First-principles data

## Li2HfZn2In (space group I4/mmm)
PET-OMAD-S (machine-learned potential) results
formation energy per atom: -0.19 eV/atom

## Na5InO4 (space group P2/m, #10)
r²SCAN results
formation energy per atom: -1.47 eV/atom

## SrBa2PbTeSe3 (space group Pm, #6)
HSE results
formation energy per atom: -1.77 eV/atom

## ZnHf4InC2 (space group P-6m2, #187)
SevenNet-0 (machine-learned potential) results
formation energy per atom: -0.69 eV/atom

## PdRhIn2 (space group Fm-3m, #225)
DFT-LDA results
formation energy per atom: -0.47 eV/atom

## InGa3P2Sb2 (space group C2)
HSE results
remark: doubtful: it includes the strain energy of another functional's geometry
formation energy per atom: -0.31 eV/atom

## RbYTe2 (space group P-3m1)
MACE-MPA-0 (machine-learned potential) results
formation energy per atom: -1.41 eV/atom

## Ta3Ge5As (space group C2)
r2SCAN+SOC results
formation energy per atom: -0.18 eV/atom

## AgCuHgSiSe4 (space group I-4, #82)
r2SCAN+D3(BJ)-ATM results
formation energy per atom: -0.32 eV/atom

## Tl2NiBr5 (space group I4mm, #107)
HSE results
formation energy per atom: -0.78 eV/atom

## CrSn4 (space group Im-3m)
r²SCAN results
formation energy per atom: 0.16 eV/atom

## Ta3Nb3MoW2Mn3 (space group Imm2, #44)
r²SCAN results
formation energy per atom: 0.00 eV/atom